First-principles data

formula & space group & system & method & result \\
\hline
Zr2N & Pn-3m & no spin & DFT-r2SCAN & V/N 19.3 Å³/atom \\
LaNiGeN & P4/nmm & - & DFT-r2SCAN & formation energy -0.97 eV per atom \\
In$_{31}$MoO$_{32}$ & I4mm & - & DFT-r2SCAN & calculated bandgap energy 0.20 eV \\
GdAuAl2 & Cmcm & - & DFT-r2SCAN & γ (most stable face and termination) 1.27 J/m² \\
chalcopyrite LiInTe$_2$(110) surface & - & - & DFT-r2SCAN & ionisation energy 5.85 eV \\
Ta3Al2N & P4132 & (110) surface & r2SCAN+rVV10 & E$_{vac}$ − E$_F$ 4.29 eV \\
CNS2F5 & P-1 & - & the study of doping limits (r2SCAN+rVV10, against HSE06's band edges) & p-type doping limit above the VBM 0.87 eV \\
MgAs$_2$ & C2/m & - & r2SCAN+rVV10 & formation energy -0.11 eV per atom \\
ordered Hf$_{0.2}$Ti$_{0.8}$N & I4/m & - & DFT-r2SCAN & bulk modulus B 285 GPa \\
YScO$_2$(0001) surface & R$\bar{3}$m & - & DFT-PBEsol & surface formation energy 1.18 J/m² \\
InGe$_2$Sb(001) surface & I$\bar{4}$2d & - & r2SCAN+rVV10 & surface formation energy 0.69 J/m² \\
NiPt5 & Cmmm & (131) surface & DFT-r2SCAN & surface formation energy 1.72 J/m² \\